{"formula": "a-Al2O3/a-InGaZn4O7 stack", "case": "Zn atom (bonded to 3 O at 1.97 to 2.16 Å and 1 Zn at 2.81 Å; 1.8 Å from the defect's centre; 2.9 Å into the amorphous InGaZn4O7 from the interface) at an O vacancy (charge 0; 2.2 Å into the amorphous InGaZn4O7 from the interface) in a stack", "xc": "HSE06 ΔSCF", "remark": "atoms' shifts narrowly missed their lab check; one small model of the interface", "EB(Zn 2p, with defect) − EB(Zn 2p, same atom without defect) [eV]": 0.14}
{"formula": "near-interface hydrogen interstitial in HfO2/SiO2/strained Si0.75Ge0.25(001) (lattice-matched in plane to Si)", "case": "located 1.3 Å into the amorphous SiO2 film from interface 1, the upper (001) Si0.75Ge0.25 surface, attached to 1 Si at charge +1 and to 1 Si at charge -1", "xc": "HSE06", "remark": "one site in one model; its rebonding leaves an atom further out short of a bond; not converged with the cell's size; this method missed its lab check", "spacing of the (q/q−1) and (q+1/q) charge transition levels, U_eff = ε(q/q−1) − ε(q+1/q), at q = 0 [eV]": -0.31}
{"formula": "thermally activated (plasma-free) ALD of HfN on HfN(100) exposing both Hf and N, half-cycles in the order HfBr4, (CH3)3CNH2", "case": "doses: 10 Pa for 2 s then 100 Pa for 10 s, with 5 s purges", "xc": "a mean-field microkinetic model on optB88-vdW//rev-vdW-DF2 (worse than guessing on published processes)", "remark": "this model missed its lab check; the model lacks some of a nitride's states, so a lack of growth may be false; no growth of HfN; that may be false, as this functional puts deposition too far uphill", "net growth per cycle of hafnium at a deposition temperature of 400 °C [atoms/nm²]": 0.0060, "net growth per cycle of nitrogen at a deposition temperature of 400 °C [atoms/nm²]": 0.0060}
{"formula": "interstitial Rh in amorphous CaMgSi2O6", "case": "average of the lowest-energy sites of the cells", "xc": "PBEsol on r2SCAN geometries", "remark": "not checked against measurements; a learned potential made the glass; this method may prefer other sites", "(2+/+) thermodynamic transition level above the valence band edge [eV]": 1.85, "(+/0) thermodynamic transition level above the valence band edge [eV]": 2.21}
{"formula": "hexagonal GeO2", "case": "V_Ge, net spin moment: 1 μB for charge -1, 0 μB for charge -2, metastable defect configuration for charge -1", "xc": "r2SCAN", "remark": "one charge is never the lowest (negative U); such energies were too low in their lab check", "photon energy of vertical emission on electron capture at charge -1, if radiative [eV]": 0.21, "vertical absorption energy for exciting a valence band electron to the defect at charge -1 [eV]": 4.01}
{"formula": "hydroxylated m-HfO2(-111) with 2.3 terminal and 2.3 bridging OH groups per nm²", "case": "band of the bend of OH bonded to two Hf (the higher in wavenumber of 2 such; 2 modes per cell) at the reacting site after the step O-H* + MoOCl4 → O-MoOCl3* + HCl, cell covering 1.3 square nanometres", "xc": "r2SCAN+rVV10", "remark": "such values missed their lab check in r2SCAN+rVV10; other bonds also changed, which the equation doesn't show; the product may have lower forms", "harmonic wavenumber of the lowest mode in the band [1/cm]": 967, "position of the band's highest-lying mode in the harmonic approximation [1/cm]": 984}
{"formula": "aqueous [Sn(C6H4O2)2(H2O)2] complex", "case": "distorted octahedral, singlet, ligand bound by 4 phenolic O; ligand, in any protonation state: catecholate", "xc": "B3LYP-D4/C-PCM with no outer waters", "highest harmonic vibrational frequency [1/cm]": 3782}
{"formula": "gas-phase dissociation PMe2(OiPr) → PMe(OiPr) + CH3", "xc": "r2SCAN-D4//ωB97X-D3(BJ)", "remark": "not checked against measurements", "dissociation energy at 0 K [eV]": 2.73}
{"formula": "hydrolytic cleavage of the titanium–oxygen bond of the TiO2 model compound Ti(OH)3-OTi(OH)3 by H2O in an aqueous medium", "case": "hydrolysis pathway, in pure water, 6 extra water molecules treated explicitly", "xc": "ωB97M-V/SMD//B3LYP-D4", "remark": "this method missed its lab check; includes the metal's uptake of water; the metal may hold too few waters; forms with a further bridge, which can be much lower, were left out", "electronic energy of the pre-reaction complex with respect to the separated reactants [kJ mol⁻¹]": -94.7, "ΔE‡ for Ti–O cleavage relative to separated reactants [kJ mol⁻¹]": -65.0, "ΔEel(separated reactants → product complex) [kJ mol⁻¹]": -62.8}
{"formula": "V_O near the Al2SiO5/GaN(0001) interface", "case": "at 3.0 Å from interface 1 into amorphous Al2SiO5 (GaN (0001), Ga face, against Al2SiO5), site bonded to 1 Al plus 1 Si", "xc": "TASK", "remark": "one site in one model; includes a wider rearrangement of the stack; not converged with the cell's size; a lower structure may be missing; the same calculation in HSE06 missed its lab check", "spacing of the (q/q−1) and (q+1/q) charge transition levels, U_eff = ε(q/q−1) − ε(q+1/q), at q = +1 [eV]": -1.28}
{"formula": "first intermediate in the aqueous cleavage of the Si-Si bond of Si(SiH3)F2-SiH3 (a cluster model of silicon) by OH⁻", "case": "6 further explicit waters, etchant at 1 mol/L, associative path; at this point: adduct", "xc": "B3LYP-D4/C-PCM", "Si–Si(leaving group) distance [Å]": 2.355, "silicon–oxygen distance in the new bond [Å]": 1.688, "angle of the new bond relative to the bond to the leaving group [deg]": 118}
{"formula": "tetragonal (P42/nmc) HfO2 with Tb on 6.25% of the cation sites and compensating vacancies on 1.56% of the O sites", "case": "stress-free, one quasi-random Hf30Tb2O63 cell", "xc": "HSE06 on r2SCAN+rVV10 geometries", "remark": "not checked against measurements; 4f levels left out", "calculated band gap (counting any defect levels) [eV]": 6.12}
{"formula": "formation of cyclo[C(CH3)(SiI)CHCHCHCH]* and I* from cyclo[C(CH3)(SiI2)CHCHCHCH]* on the Sc/Si-terminated ScSi(010) slab (bulk axes c < a < b)", "xc": "harmonic transition-state theory on optB88-vdW//rev-vdW-DF2", "remark": "the same calculation in rev-vdW-DF2 missed its lab check on barriers; a pose with a barely broken bond is lower; further bonds break past the saddle", "log10 of the forward rate constant in s⁻¹ at 200 °C": 10.8, "log10 of the forward rate constant in s⁻¹ at 300 °C": 11.1, "log10 of the forward rate constant in s⁻¹ at 400 °C": 11.3}
{"formula": "gaseous Ni(C2H5)Cl2I", "xc": "ωB97M-V//ωB97X-D3(BJ)", "remark": "spin-contaminated; a ground state's spin is unsure; a species has a lower, rearranged form", "singlet–triplet gap (ES − ET) [kJ mol⁻¹]": 3.9}
{"formula": "three-step thermal ALD of Rh on the Rh(100) surface with sequential [RhCl(PF3)2]2, O3 and H2 exposures", "case": "doses: 10 Pa for 2 s then 100 Pa for 10 s then 100 Pa for 10 s, with 5 s purges", "xc": "a mean-field microkinetic model on RPBE//rev-vdW-DF2 (worse than guessing on published processes)", "remark": "this model missed its lab check; saturation is unsure, as dense layers rebuild the surface; unlimited, CVD-like growth from an endless supply of gas; the outcome rests on a by-product's vapour pressure, which is very unsure", "net growth per cycle of rhodium at a deposition temperature of 400 °C [atoms/nm²]": 10}
{"formula": "amorphous In-Zn oxide (In:Zn = 5:1)", "case": "O atom (bonded to 4 In; 3.46 Å from the defect) at an O vacancy (charge 0; the missing O was bonded to 4 In; nearest metals In at 1.9 Å, In at 1.9 Å, In at 2.3 Å, In at 2.4 Å and In at 3.8 Å)", "xc": "LAK on r2SCAN geometries", "remark": "such values missed their lab check; a learned potential made the glass; it may ionize in a larger cell", "¹⁷O quadrupole coupling constant (C_Q) [MHz]": 2.67}
{"formula": "fluorinated wurtzite ZnO(10-10), with 11.9 F per nm²", "case": "ligand transfer F* + Si(CH3)3(OCH3) → OCH3* + SiF(CH3)3, which hands OCH3 to a top Zn atom (originally bonded to 4 F and 1 O), 1.34 nm² cell", "xc": "rev-vdW-DF2//r2SCAN+rVV10", "remark": "not checked against measurements; the surface is metastable, as it has a lower form", "adsorption energy E_ads prior to reaction, with negative values for exothermic adsorption [eV]": -0.67, "net reaction energy including product desorption, relative to the separated reactants [eV]": -0.47, "final-state energy before desorption, relative to the separated reactants [eV]": -0.91, "reaction energy of the product desorption step [eV]": 0.44, "energy of reaction from isolated reactants to desorbed products, with the surface in its most stable structure found [eV]": -0.59}
{"formula": "2H-WS2 (space group P63/mmc) with Ti replacing 4.17% of the W atoms (7.7×10²⁰ cm⁻³)", "case": "periodically doped bulk layered solid, neutral dopants, cell held at the pristine r2SCAN+rVV10 size and shape, no spin-orbit interaction", "xc": "TASK on r2SCAN+rVV10 geometries", "remark": "not checked against measurements", "calculated energy gap of the pure host crystal [eV]": 1.374}
{"formula": "the reaction SiH2Cl2* → SiH2Cl* + Cl* on Si-terminated CoSi2(111) precovered with 0.7 iPr-dad per nm²", "case": "1.49 nm² cell, iPr-dad: 1,4-diisopropyl-1,4-diazabutadiene", "xc": "harmonic transition-state theory on optB88-vdW//rev-vdW-DF2", "remark": "the same calculation in rev-vdW-DF2 missed its lab check on clean surfaces' barriers", "log10 of the forward rate constant in s⁻¹ at 200 °C": 4.9, "log10 of the forward rate constant in s⁻¹ at 300 °C": 6.1, "log10 of the forward rate constant in s⁻¹ at 400 °C": 7.0, "base-10 logarithm of the per-site reverse rate constant in s⁻¹ at 300 °C and unit coverages": -0.3, "log10 of the reactive sticking coefficient at 300 °C, neglecting site blocking by the layer": -4.9}
{"formula": "Si–N bond scission by N(CH3)4⁺/OH⁻ in water for the SiH(OH)2-NHSiH3 cluster model of silicon nitride", "case": "3 additional explicit water molecules, 1 M preassociated etchant, associative pathway", "xc": "r2SCAN-D4/SMD//B3LYP-D4", "remark": "this method missed its lab check; ωB97M-V's Si-N barriers are far below those from measured etch rates", "Gibbs energy of activation at 25 °C taken as the largest increase from the reactants or any preceding minimum [kJ mol⁻¹]": 54.6, "log10 of the per-bond transition state theory rate in s⁻¹ at 25 °C with 1 M preformed etchant complex": 3.2}
{"formula": "amorphous In-Ga-Zn oxide (In:Ga:Zn = 1:2:1)", "case": "In atom (bonded to 5 O; to 6 O without the defect; 2.32 Å from the defect) at an O vacancy holding one H (charge -1; as H on metal; the missing O was bonded to 2 In, 1 Ga and 1 Zn; nearest metals Zn at 1.9 Å, In at 2.3 Å, In at 2.3 Å, Ga at 2.5 Å and In at 3.4 Å)", "xc": "LAK on r2SCAN geometries", "remark": "such values missed their lab check, which had only other elements; a learned potential made the glass; it may ionize in a larger cell; metals trap two of the electrons, and in HSE06 such forms are almost never as stable as charge +1; the sign means little, as η is near 1", "¹¹⁵In C_Q [MHz]": 287}
{"formula": "AlN", "sg": "P63mc", "case": "interstitial C at the threading edge (a-type) dislocation, Burgers vector 1/3⟨11-20⟩, line along [0001], glide plane (1-100), core structure: 4 ring, one defect per 10.0 Å of line", "xc": "r2SCAN", "remark": "this method missed its lab check in Si; the clean core has a lower form, which was corrected for; the core shifts or is rebuilt, so it depends on the defects' spacing", "defect–dislocation binding energy at EF = EV + 0.56 eV, positive for attraction [eV]": 5.25, "defect–dislocation binding energy at EF = EV + 3.09 eV, positive for attraction [eV]": 5.80}
{"formula": "bare GaN(10-10)", "case": "N atom (bonded to 2 H and N, and to Ga of the surface; donating an H bond to N; one of 2 alike) of intact adsorbed N2H4, coverage 1.01 per nm²", "xc": "PBEsol ΔSCF on r2SCAN+rVV10 geometries", "remark": "its lab check passed, but had no case like this", "binding energy Eb of the nitrogen 1s level with respect to the vacuum level of the surface without adsorbates (calibrated to one measured line) [eV]": 406.43, "N 1s core-level shift with respect to the substrate line [eV]": 4.35}
{"formula": "a-In–Ga–Zn–O with cation ratio In:Ga:Zn = 10:1:1", "case": "O atom (bonded to 5 In at 2.17 to 2.56 Å), pristine, quenched model 5", "xc": "r2SCAN", "remark": "such values missed their lab check; a learned potential made the glass", "¹⁷O quadrupole coupling constant (C_Q) [MHz]": 2.71, "electric field gradient asymmetry parameter": 0.55}
{"formula": "Co", "sg": "P6_3/mmc, hexagonal", "case": "F_i, FM, lowest-energy site, F coordinated by 6 Co", "xc": "RPBE", "minimum F-Co distance [Å]": 2.03, "separation of the fluorine atom from the closest ideal F-neighboring cobalt lattice site [Å]": 1.77}
{"formula": "H2O(ads) → OH(ads) + H(ads) on Mo(110) at a PhEt precoverage of 1.7 nm⁻²", "case": "1.75 nm² cell, PhEt: ethylbenzene", "xc": "rev-vdW-DF2", "remark": "this method missed its lab check on clean surfaces' barriers; the search may have missed a lower arrangement of the layer", "activation energy (Ea) relative to the adsorbed reactant state [eV]": 0.48, "activation energy of the reverse reaction from the separately adsorbed products [eV]": 1.85}
{"formula": "the aqueous oxidation of the Al-As bond of Al(OH)2(H2O)-AsH2 (a cluster model of AlAs) by Br2", "case": "3 further explicit waters, etchant at 1 mol/L, an alternative to the lowest path found, multistep oxidation", "xc": "ωB97M-V/C-PCM//B3LYP-D4", "remark": "this method missed its lab check; rough, as a constrained structure stands in for a saddle; the metal has fewer neighbors than in many solids, so may react far more easily than its film; the metal may hold too few waters; ωB97M-V's barriers on metals are below measured ones", "Gibbs energy of activation at 25 °C taken as the largest increase from the reactants or any preceding minimum [kJ mol⁻¹]": 0.0}
{"formula": "outward diffusion of F at the Si/Ti-terminated C54-TiSi2(131) surface", "case": "axes a < b < c, 1.4 F atoms/nm², from its most stable site up to 2.15 Å deep to that on the surface", "xc": "rev-vdW-DF2", "remark": "not checked against measurements; a host atom moved far off its site; metastable, as a structure with a displaced host atom lies lower; the saddle leads to a state with a displaced host atom", "kinetic prefactor (300 °C) [s⁻¹]": 7.1e+12}
{"formula": "aqueous cleavage of the Zn-O bond of Zn(OH)(H2O)2-OZn(OH)(H2O)2 (a cluster model of an oxide of In, Ga, Zn or Sn, such as IGZO or ITO) by Cl⁻", "case": "plus 3 explicit H2O, etchant conc. 1 M, route beginning with attachment of the incoming group to the metal", "xc": "ωB97M-V/SMD//B3LYP-D4", "remark": "this method missed its lab check; the change with temperature is unreliable; the metal has fewer neighbors than in many solids, so may react far more easily than its film; the metal may hold too few waters; ωB97M-V's barriers on metals are below measured ones; forms with a further bridge, which can be much lower, were left out", "Gibbs energy of activation at 80 °C taken as the largest increase from the reactants or any preceding minimum [kJ mol⁻¹]": 41.9, "log₁₀(k_TST/s⁻¹) per bond (80 °C, [etchant] = 1 M)": 6.7}
{"formula": "splitting of IrH(PF3)4* into IrH(PF3)3* and PF3* on the (111) face of iridium with preadsorbed phosphorus at 5.0 × 10¹⁴ cm⁻²", "case": "1.61 nm² of surface per periodic cell", "xc": "rev-vdW-DF2", "remark": "this method missed its lab check on clean surfaces' barriers", "activation energy (Ea) relative to the adsorbed reactant state [eV]": 0.85, "transition-state energy referenced to the vapour-phase reactant [eV]": 0.29}
{"formula": "Si0.5Ge0.5(100)-p(2×2) (clean, asymmetric-dimer model)", "case": "C atom (bonded to 3 H and C; one of 2 alike) of intact adsorbed ZnEt2, areal coverage of 0.82 per square nanometer", "xc": "PBEsol ΔSCF on r2SCAN+rVV10 geometries", "remark": "not checked against measurements; one random arrangement of the alloy; at best metastable, as a reacted form is lower", "C 1s BE shift relative to C bonded to 3 H and C in isolated gas-phase DEZ [eV]": -1.49}
{"formula": "cation–anion codoped Pca2₁ HfO2 (La on 12.5% of cation sites, F on 6.25% of anion sites)", "case": "zero pressure, one Hf28La4O60F4 SQS", "xc": "PBEsol", "remark": "not checked against measurements", "Hill-averaged bulk modulus [GPa]": 199, "shear modulus G (VRH) [GPa]": 93}